{"compound": "2×1-reconstructed (100) face of germanium with one hydrogen atom chemisorbed on every dimer atom", "system": "band of the bend of GeH bonded to three Ge (6 modes per cell) at the reacting site after the step Ge-H* + Hf(NMe2)4 → Ge-Hf(NMe2)3* + HNMe2, simulation cell of 1.3 nm²", "method": "r2SCAN+rVV10", "remark": "the product may have lower forms", "harmonic wavenumber (intensity-weighted mean) [cm-1]": 557, "harmonic wavenumber with D in place of H [cm-1]": 398}
{"compound": "zinc-blende InP", "space_group": "F-43m", "system": "N on P's site next to O on P's site, charge 0, Cs symmetry, local vibrational mode: the 3rd highest of 6, mainly a stretch of In-N", "method": "HSE06 at r2SCAN's lattice", "harmonic wavenumber (64-site cell, one k-point) [cm-1]": 413}
{"compound": "4H-SiC", "system": "oxygen-nitrogen pair (Oᵢ–N_C), 4H polytype, charge +1, Cs symmetry, local vibrational mode: the 2nd highest of 2, in a phonon gap", "method": "RPBE at r2SCAN's lattice", "remark": "its lab check passed, but had no case like this", "harmonic wavenumber [cm-1]": 716}
{"compound": "bare Si(001)-2×1", "system": "band of the scissor of SiH2 bonded to C and Ge (one mode per cell) at the reacting site after the step SiH3CH3(g) → SiH2CH3* + H* (at neighbouring atoms of two dimers in one row (bare Ge and bare Ge)), simulation cell of 2.4 nm²", "method": "r2SCAN+rVV10", "remark": "the product may have lower forms", "harmonic wavenumber [cm-1]": 936, "harmonic wavenumber with D in place of H [cm-1]": 688}
{"compound": "gaseous RuClBr⁺", "system": "quartet, cation of: bromochlororuthenium", "method": "ωB97X-D3(BJ)", "harmonic wavenumber (mode 1 of 3 in ascending order) [cm-1]": 95, "harmonic wavenumber (mode 2 of 3 in ascending order) [cm-1]": 352, "harmonic wavenumber (mode 3 of 3 in ascending order) [cm-1]": 486}
{"compound": "alpha-Al2O3", "space_group": "R-3c", "system": "Cl on O's site next to interstitial H, charge +2, C1 symmetry, local vibrational mode: the highest of 3, mainly a stretch of O-H", "method": "DFT (r2SCAN)", "remark": "rough, as the stretch pulls hard on its neighbours", "harmonic wavenumber [cm-1]": 3308, "harmonic wavenumber (D in place of the defect's H) [cm-1]": 2409, "harmonic wavenumber (¹⁸O in place of ¹⁶O at an O 0.99 Å from the defect's H) [cm-1]": 3298}
{"compound": "OH-terminated α-cristobalite SiO₂(101) with 4.9 single Si-OH groups per nm²", "system": "band of the symmetric C-H stretch of CH3 bonded to Si (one mode per cell) at the reacting site after the step O-H* + SiMe2(NMe2)2 → O-SiMe(NMe2)2* + CH4, simulation cell of 1.6 nm²", "method": "rev-vdW-DF2", "remark": "such values missed their lab check in r2SCAN+rVV10; the product may have lower forms", "harmonic wavenumber [cm-1]": 2931}
{"compound": "(0001)-oriented β-Si₃N₄ with 6.0 NH₂ and 6.0 NH surface species per nm²", "system": "band of the Si-N stretch of NH2 bonded to Si (mixed with the motion of the slab's own bonds; one mode per cell) at the reacting site after the step N-H* + Hf(NEtMe)4 → N-Hf(NEtMe)3* + HNEtMe, simulation cell of 1.5 nm²", "method": "r2SCAN+rVV10", "remark": "such values missed their lab check in r2SCAN+rVV10; the product may have lower forms", "harmonic wavenumber [cm-1]": 859, "harmonic wavenumber with D in place of H [cm-1]": 824}
{"compound": "gaseous FeOBr⁺", "system": "quintet, cation of: bromooxoiron", "method": "ωB97X-D3(BJ)", "harmonic wavenumber (mode 1 of 3 in ascending order) [cm-1]": 192, "harmonic wavenumber (mode 2 of 3 in ascending order) [cm-1]": 394, "harmonic wavenumber (mode 3 of 3 in ascending order) [cm-1]": 997}
{"compound": "orthorhombic HfO₂", "space_group": "#29", "system": "hydrogen-silicon pair (Hᵢ–Si_Hf), charge +1, C1 symmetry, local vibrational mode: the highest of 2, mainly a stretch of O-H", "method": "DFT (r2SCAN)", "remark": "rough, as the stretch pulls hard on its neighbours", "harmonic wavenumber [cm-1]": 3446, "harmonic wavenumber (D in place of the defect's H) [cm-1]": 2506, "harmonic wavenumber (¹⁸O in place of ¹⁶O at an O 0.98 Å from the defect's H) [cm-1]": 3436}
{"compound": "gaseous GaHI2⁻", "system": "doublet, anion of: hydridodiiodogallium", "method": "ωB97X-D3(BJ)", "harmonic wavenumber (mode 1 of 6 in ascending order) [cm-1]": 54, "harmonic wavenumber (mode 2 of 6 in ascending order) [cm-1]": 190, "harmonic wavenumber (mode 3 of 6 in ascending order) [cm-1]": 206, "harmonic wavenumber (mode 4 of 6 in ascending order) [cm-1]": 487, "harmonic wavenumber (mode 5 of 6 in ascending order) [cm-1]": 540, "harmonic wavenumber (mode 6 of 6 in ascending order) [cm-1]": 1764}
{"compound": "(101̄0) surface of AlN with one NH₂ group bonded to each outermost aluminum and one hydrogen atom to each outermost nitrogen", "system": "band of the rock of NH2 bonded to Al (mixed with the wag of NH2 bonded to Al; the higher in wavenumber of 2 such; one mode per cell) at the reacting site after the step N-H* + HfCl4 → N-HfCl3* + HCl, simulation cell of 0.9 nm²", "method": "HSE06-D3(BJ)", "remark": "the product may have lower forms", "harmonic wavenumber [cm-1]": 798}
{"compound": "hydrogen-terminated Si₀.₅Ge₀.₅(100) (2×1 reconstruction, one hydrogen atom at each end of every dimer)", "system": "band of the bend of GeH bonded to Ge and two Si (2 modes per cell) at the reacting site after the step Si-H* + MoO2Cl2 → Si-MoO2Cl* + HCl, simulation cell of 1.2 nm²", "method": "DFT (PBEsol)", "remark": "one random arrangement of the alloy; the product may have lower forms", "harmonic wavenumber (intensity-weighted mean) [cm-1]": 531}
{"compound": "gaseous InF3", "system": "name: indium trifluoride", "method": "ωB97X-D3(BJ)", "harmonic wavenumber (mode 1 of 6 in ascending order) [cm-1]": 120, "harmonic wavenumber (mode 2 of 6 in ascending order) [cm-1]": 123, "harmonic wavenumber (mode 3 of 6 in ascending order) [cm-1]": 146, "harmonic wavenumber (mode 4 of 6 in ascending order) [cm-1]": 610, "harmonic wavenumber (mode 5 of 6 in ascending order) [cm-1]": 641, "harmonic wavenumber (mode 6 of 6 in ascending order) [cm-1]": 641}
{"compound": "(0001) surface of GaN with three quarters of the outermost gallium atoms bonded to NH₂ and the remainder to NH₃", "system": "band of the scissor of NH2 bonded to Ga (mixed with the antisymmetric deformation of NH3 bonded to Ga; the 2nd highest in wavenumber of 4 such; 3 modes per cell), simulation cell of 1.0 nm²", "method": "rev-vdW-DF2", "remark": "the slab has an unscreened polarization field", "harmonic wavenumber (intensity-weighted mean) [cm-1]": 1568}
{"compound": "monoclinic HfZrO₄", "space_group": "#7", "system": "nitrogen-fluorine pair (N_O–F_O), polar orthorhombic phase, Hf and Zr in alternate (001) planes, charge +2, at a 3-fold site of O, C1 symmetry, local vibrational mode: the only one", "method": "HSE06 at r2SCAN's lattice", "remark": "its lab check passed, but had no case like this; the structure may be metastable in r2SCAN; may lie within the host's longitudinal optical band", "harmonic wavenumber [cm-1]": 853}